{"formula": "F3FeNa4O2", "sg": "R-3m, No. 166", "xc": "r2SCAN+U", "formation energy from the elements [eV atom⁻¹]": -2.48}
{"formula": "CaH3N", "sg": "I41md, No. 109", "xc": "r2SCAN", "formation energy from the elements [eV atom⁻¹]": -0.63}
{"formula": "BeP2N4", "sg": "P21/m", "xc": "PBE", "D_calc [g/cm³]": 3.14, "E_compound − E_competing phases [meV atom⁻¹]": 147, "cohesive energy of the solid [eV atom⁻¹]": 5.05}
{"formula": "CuK4O4", "sg": "I4/m, No. 87", "xc": "r2SCAN", "formation energy from the elements [eV atom⁻¹]": -1.13}
{"formula": "AgKS", "sg": "P63/mmc, No. 194", "xc": "HSE06", "calculated smallest valence-to-conduction band separation at the same k-point [eV]": 1.44}
{"formula": "Co2Mn3Si3", "sg": "P63/mcm, No. 193", "xc": "r2SCAN", "formation energy from the elements [eV atom⁻¹]": -0.38}
{"formula": "TlAuI2", "sg": "I4/mcm", "xc": "HSE06", "net magnetic moment μ [μB/atom]": 0.00}
{"formula": "monoclinic GaAlO3", "sg": "C2/m", "xc": "AFQMC on cohesion (against r2SCAN)", "AFQMC correction to the cohesive energy [eV atom⁻¹]": 0.01}
{"formula": "AlFe2IrRh", "sg": "I4mm, No. 107", "xc": "r2SCAN", "net magnetic moment μ [μB/atom]": 1.47}
{"formula": "BrClPd", "sg": "C2, No. 5", "xc": "r2SCAN+rVV10", "net magnetic moment μ [μB/atom]": 0.00}
{"formula": "SnYZr", "sg": "Pnma, No. 62", "xc": "r2SCAN", "bulk modulus B_0 [GPa]": 79}
{"formula": "Au3SiU", "sg": "I4mm, No. 107", "xc": "PBE", "D_calc [g/cm³]": 14.15, "E_compound − E_competing phases [meV atom⁻¹]": 54, "cohesive energy of the solid [eV atom⁻¹]": 4.17, "DOS(E_F) [per eV per atom]": 1.09}